DFT results

Crystal	Space group	System	Functional	Remark	Result
an NbOI2-type monolayer of NbOI2	-	at -1% biaxial strain, uniform polarization reversal at fixed lattice, at the transition state	r²SCAN+rVV10	not checked against measurements	shortest Nb-O distance (Nb with 6 neighbors) 1.89 Å; longest Nb-O distance (Nb with 6 neighbors) 1.97 Å; shortest Nb-I distance (Nb with 6 neighbors) 2.78 Å; longest Nb-I distance (Nb with 6 neighbors) 2.89 Å
electron ionization of gaseous Cr(CO)4(N2) with neutral loss of Cr(CO)3(N2) to leave CO⁺ and 2 free electrons	-	-	B2GP-PLYP-D3(BJ)//ωB97X-D3(BJ)	this method's mean absolute error is over its lab check's limit	thermochemical threshold energy at 0 K 15.81 eV
Ni(cyclo[CCHCHCHCH])(NO) adsorbed on Ni-terminated δ-Ni2Si(100) (axes b < a < c) precovered with 15.3 Si per nm²	-	surface cell area 1.05 nm²	optB88-vdW//rev-vdW-DF2	the same calculation in rev-vdW-DF2 missed its lab check on clean surfaces; the surface itself rearranges; an adsorbed state may be short-lived	formation energy (against Ni(s), CH4(g), NH3(g), H2O(g) and H2(g)) 6.37 eV
monoclinic HfO2(001) on amorphous SiO2	-	Si atom (bonded to 4 O at 1.59 to 1.74 Å; 0.0 Å from the defect's centre; 0.6 Å into the amorphous SiO2 from the interface) at a regular Si atom (as a self-trapping site) (charge +2; 0.6 Å into the amorphous SiO2 from the interface) in a stack	HSE06	one small model of the interface	intrinsic-atomic-orbital (IAO) charge of Si (ground state) 1.78 e
Pd2Si	P-62m	Re migration by the interstitial mechanism	RPBE on r²SCAN geometries	not checked against measurements	energy of the true interstitial above the lowest form, where it takes a host atom's site 0.08 eV
adsorbed SiHI2 on Sc–Si-terminated ScSi(010) (lattice constants ordered c < a < b)	-	-	optB88-vdW//rev-vdW-DF2	the same calculation in rev-vdW-DF2 missed its lab check; some starts fell apart, so it may be short-lived	formation energy (against HI(g), SiH4(g) and H2(g)) -4.04 eV
V_O near an interface of the La-doped HfO2/SiO2/Si(001) stack	-	1.0 Å into the amorphous HfO2 from interface 2, the first interface of SiO2 with HfO2, total charge 0, reaction: the O vacancy + H2 → 2 H on its cations	r²SCAN+rVV10	one path at one site in one model; not checked against measurements	energy of the initial state relative to the neutral site alone and H2 in the gas 0.05 eV; energy of the transition state relative to the neutral site alone and H2 in the gas 0.48 eV; energy of the final state relative to the neutral site alone and H2 in the gas -0.60 eV
bixbyite In2O3	Ia-3	Na on In's site, on the In site with 6 O neighbours at a mean 2.19 Å, net spin 1 μB at charge +1 and 0 μB at charge 0	HISS	the same atoms are lower as another defect	mass-weighted displacement ΔQ between the charge states (+1/0) 3.22 amu^½ Å; largest displacement of an atom between the charge states (+1/0) 0.21 Å